formula	case	theory	remark	adsorption energy, defined as E(adsorbate/surface) − E(surface) − E(free adsorbate) [eV]	energy of adsorption from half an isolated O2 molecule [eV]
atomic O adsorbed on α-cristobalite SiO2(101) with 2.4 OSiMe3 and 2.4 OH per nm²	θ = 0.61 nm⁻²	ωB97M-V//r2SCAN+rVV10	not checked against measurements; distant slab atoms move, so it may depend on the cell's size; one of several forms of this termination; at best metastable, as a reacted form is lower in r2SCAN+rVV10; a bond of the surface opens	-1.38	1.30